First-principles data

r²SCAN+rVV10 gives a disordered solid solution of Bi₂Te₂Se₀.₄S₀.₆ (R3̄m, rhombohedral) an atomic volume of 32.3 Å³/atom. r²SCAN with HSE06 band edges predicts that a Mg-on-Y substitution in Y₂Mo₃O₁₂ (P4̄2₁m, tetragonal) has a zero-phonon line for electron capture in charge state 0 of 3.63 eV, a relaxation energy for electron capture in charge state 0 of 1.11 eV, an average phonon energy for electron capture in charge state 0 of 82 meV, a lower-bound Huang-Rhys factor for capture of an electron by the defect with charge 0 of 13.5, a classical electron capture barrier ΔEb (initial charge 0) of 1.43 eV and an emission maximum assuming radiative electron capture by a center of charge 0 of 2.52 eV.